DFT results

DD-PBE0 on HSE06 geometries run on hafnium oxide (space group No. 29), O self-interstitial neighboring the O self-interstitial, charge +1, spin 1/2, about C1 symmetry, nucleus: O with 3 Hf at 2.06 to 2.18 Å, 3.36 Å from the atom with the most spin (remark: this charge is never the stable one; the electron may be partly the host's own) finished: ¹⁷O Fermi contact term = -3.67 MHz, uniaxial hyperfine constant b of the oxygen-17 nucleus (A∥ = a + 2b) = -3.59 MHz, electric quadrupole interaction constant eQV_zz/h of O-17 = 1.66 MHz, atomic spin population (Voronoi partitioning) = 0.020 electrons
r2SCAN on HSE06 geometries run on magnesium oxide (space group No. 225), substitutional N impurity at the O site neighboring a substitutional Na impurity at the Mg site, charge +3, spin 1/2, about C1 symmetry, nucleus: O with 6 Mg at 1.88 to 2.21 Å, 3.13 Å from the atom with the most spin (remark: in a test radical the isotropic part was over 25% off the all-electron value) finished: ¹⁷O Fermi contact term = -1.50 MHz, uniaxial hyperfine constant b of the oxygen-17 nucleus (A∥ = a + 2b) = -1.22 MHz
PBEsol on HSE06 geometries run on ordered Hf₀.₅Zr₀.₅O₂ (space group No. 7), substitutional S impurity at the O site, polar orthorhombic phase, Hf and Zr in alternate (001) planes, charge +1, spin 1/2, on the O site with 2 Hf and 1 Zr at a mean 2.11 Å, about C1 symmetry, nucleus: O with 2 Hf at 2.15 to 2.25 Å and 2 Zr at 2.18 to 2.23 Å, 2.88 Å from the atom with the most spin (remark: this charge is never the stable one) finished: ¹⁷O Fermi contact term = -4.59 MHz, uniaxial hyperfine constant b of the oxygen-17 nucleus (A∥ = a + 2b) = -3.18 MHz, electric quadrupole interaction constant eQV_zz/h of O-17 = -1.56 MHz, atomic spin population (Voronoi partitioning) = 0.020 electrons
DD-PBE0 on HSE06 geometries run on alpha-quartz germanium dioxide, substitutional F impurity at the O site neighboring a substitutional F impurity at the O site, charge +1, spin 1/2, about C1 symmetry, nucleus: O with 2 Ge at 1.73 to 1.74 Å, 1.73 Å from the atom with the most spin (remark: this charge is never the stable one) finished: ¹⁷O Fermi contact term = -136 MHz, uniaxial hyperfine constant b of the oxygen-17 nucleus (A∥ = a + 2b) = -10.4 MHz, electric quadrupole interaction constant eQV_zz/h of O-17 = -9.05 MHz, atomic spin population (Voronoi partitioning) = 0.067 electrons
DD-PBE0 on HSE06 geometries run on rutile titanium dioxide (space group No. 136), substitutional Al impurity at the Ti site neighboring a substitutional Ga impurity at the Ti site, charge -1, spin 1/2, about C1 symmetry, nucleus: O with 3 Ti at 1.94 to 1.98 Å, 2.73 Å from the atom with the most spin, mean of 2 alike (remark: this charge is never the stable one) finished: ¹⁷O Fermi contact term = -2.77 MHz, uniaxial hyperfine constant b of the oxygen-17 nucleus (A∥ = a + 2b) = -4.36 MHz, electric quadrupole interaction constant eQV_zz/h of O-17 = 1.63 MHz, atomic spin population (Voronoi partitioning) = 0.024 electrons
PBEsol on HSE06 geometries run on θ-Al2O3 (space group C2/m), Hf on Al's site next to a vacancy of Al, charge 0, spin 1, on the Al site with 4 O at a mean 1.77 Å and the Al site with 4 O at a mean 1.77 Å, about Cs symmetry, nucleus: O with 2 Al at 1.79 to 1.89 Å, with the most spin, mean of 2 alike (remark: the ground state is unsure) finished: ¹⁷O Fermi contact term = -15.2 MHz, uniaxial hyperfine constant b of the oxygen-17 nucleus (A∥ = a + 2b) = -48.6 MHz, electric quadrupole interaction constant eQV_zz/h of O-17 = -10.2 MHz, atomic spin population (Voronoi partitioning) = 0.646 electrons
DD-PBE0 on HSE06 geometries run on wurtzite zinc oxide, substitutional Ag impurity at the Zn site neighboring a Zn vacancy, charge -2, spin 1/2, about Cs symmetry, nucleus: O with 3 Zn at 1.93 to 1.94 Å and 1 Ag at 2.39 Å, 2.39 Å from the atom with the most spin, mean of 2 alike finished: ¹⁷O Fermi contact term = -29.0 MHz, uniaxial hyperfine constant b of the oxygen-17 nucleus (A∥ = a + 2b) = -11.9 MHz, electric quadrupole interaction constant eQV_zz/h of O-17 = 1.28 MHz, atomic spin population (Voronoi partitioning) = 0.068 electrons
PBEsol on HSE06 geometries run on monoclinic ZrO2 (space group P21/c), N on O's site next to Nb on Zr's site, charge +1, spin 1/2, on the O site with 3 Zr at a mean 2.09 Å, about C1 symmetry, nucleus: O with 3 Zr at 2.06 to 2.15 Å, 2.82 Å from the atom with the most spin (remark: this charge is never the stable one) finished: ¹⁷O Fermi contact term = -4.04 MHz, uniaxial hyperfine constant b of the oxygen-17 nucleus (A∥ = a + 2b) = -5.23 MHz, electric quadrupole interaction constant eQV_zz/h of O-17 = 0.73 MHz, atomic spin population (Voronoi partitioning) = 0.033 electrons
DD-PBE0 on HSE06 geometries run on beta-gallium oxide, substitutional Ag impurity at the Ga site, charge 0, spin 1, on the Ga site with 6 O at a mean 2.00 Å, about Cs symmetry, nucleus: O with 2 Ga at 1.83 to 1.93 Å and 1 Ag at 2.11 Å, 2.11 Å from the atom with the most spin, mean of 2 alike finished: ¹⁷O Fermi contact term = -34.8 MHz, uniaxial hyperfine constant b of the oxygen-17 nucleus (A∥ = a + 2b) = -19.7 MHz, electric quadrupole interaction constant eQV_zz/h of O-17 = 6.11 MHz, atomic spin population (Voronoi partitioning) = 0.229 electrons
DD-PBE0 on HSE06 geometries run on cubic yttrium oxide (space group No. 206), substitutional F impurity at the O site neighboring a substitutional Zr impurity at the Y site, charge -1, spin 1/2, on the Y site with 6 O at a mean 2.28 Å, about C1 symmetry, nucleus: O with 4 Y at 2.22 to 2.30 Å, 4.07 Å from the atom with the most spin finished: ¹⁷O Fermi contact term = -17.7 MHz, uniaxial hyperfine constant b of the oxygen-17 nucleus (A∥ = a + 2b) = -3.85 MHz, electric quadrupole interaction constant eQV_zz/h of O-17 = 0.93 MHz, atomic spin population (Voronoi partitioning) = 0.071 electrons
PBEsol on HSE06 geometries run on bixbyite indium oxide (space group No. 206), substitutional Tc impurity at the In site, charge +1, spin 3/2, on the In site with 6 O at a mean 2.18 Å, about S6 symmetry, nucleus: O with 1 Tc at 2.04 Å and 3 In at 2.19 to 2.27 Å, 2.04 Å from the atom with the most spin, mean of 6 alike finished: ¹⁷O Fermi contact term = -1.06 MHz, uniaxial hyperfine constant b of the oxygen-17 nucleus (A∥ = a + 2b) = 1.91 MHz, electric quadrupole interaction constant eQV_zz/h of O-17 = -1.94 MHz, atomic spin population (Voronoi partitioning) = 0.076 electrons
HSE06 hybrid DFT run on hexagonal La2O3 (space group P-3m1), Si on La's site next to a vacancy of O, charge 0, spin 1/2, on the O site with 4 La at a mean 2.39 Å, about Cs symmetry, nucleus: O with 4 La at 2.33 to 2.43 Å, 2.43 Å from the atom with the most spin, mean of 2 alike (remark: this charge is never the stable one) finished: ¹⁷O Fermi contact term = -2.56 MHz, uniaxial hyperfine constant b of the oxygen-17 nucleus (A∥ = a + 2b) = -3.65 MHz, electric quadrupole interaction constant eQV_zz/h of O-17 = 0.94 MHz, η = 0.82, atomic spin population (Voronoi partitioning) = 0.077 electrons, PAW-sphere p spin population of the atom = 0.013 electrons
HSE06 hybrid DFT run on tetragonal SrTiO3 (space group I4/mcm), Tc on Ti's site, charge +1, spin 1, about C1 symmetry, nucleus: O with 1 Tc at 1.97 Å, 1 Ti at 1.99 Å and 2 Sr at 2.69 to 2.70 Å, 1.97 Å from the atom with the most spin (remark: some of the distortion may be the host's own) finished: ¹⁷O Fermi contact term = -1.68 MHz, uniaxial hyperfine constant b of the oxygen-17 nucleus (A∥ = a + 2b) = 4.43 MHz, electric quadrupole interaction constant eQV_zz/h of O-17 = -3.62 MHz, η = 0.01, atomic spin population (Voronoi partitioning) = 0.109 electrons, atomic s spin population ρs (PAW sphere) = 0.001 electrons
HSE06 hybrid DFT run on alpha-quartz silica, substitutional S impurity at the O site neighboring a H interstitial, charge 0, spin 1/2, about C1 symmetry, nucleus: O with 2 Si at 1.60 to 1.61 Å, 2.4 Å from the atom with the most spin (remark: this charge is never the stable one) finished: ¹⁷O Fermi contact term = -27.2 MHz, uniaxial hyperfine constant b of the oxygen-17 nucleus (A∥ = a + 2b) = -3.66 MHz, electric quadrupole interaction constant eQV_zz/h of O-17 = -5.61 MHz, η = 0.12, atomic spin population (Voronoi partitioning) = 0.022 electrons, atomic s spin population ρs (PAW sphere) = 0.003 electrons
PBEsol on HSE06 geometries run on zircon-type ZrSiO₄, substitutional Al impurity at the Si site, charge +1, spin 1, about C2 symmetry, nucleus: O with 1 Al at 1.79 Å and 2 Zr at 2.23 to 2.38 Å, with the most spin, mean of 2 alike (remark: a lower, rearranged state exists; not a gapped ground state in this method) finished: ¹⁷O Fermi contact term = -8.94 MHz, uniaxial hyperfine constant b of the oxygen-17 nucleus (A∥ = a + 2b) = -32.2 MHz, electric quadrupole interaction constant eQV_zz/h of O-17 = -6.01 MHz, atomic spin population (Voronoi partitioning) = 0.500 electrons
DD-PBE0 on HSE06 geometries run on hafnium silicate (space group No. 141), Si antisite on the Hf site neighboring an O vacancy, charge +1, spin 1/2, about Cs symmetry, nucleus: O with 2 Si at 1.65 to 1.98 Å and 1 Hf at 2.25 Å, 3.98 Å from the atom with the most spin (remark: this charge is never the stable one) finished: ¹⁷O Fermi contact term = -6.33 MHz, uniaxial hyperfine constant b of the oxygen-17 nucleus (A∥ = a + 2b) = -1.01 MHz, electric quadrupole interaction constant eQV_zz/h of O-17 = 5.19 MHz, atomic spin population (Voronoi partitioning) = 0.022 electrons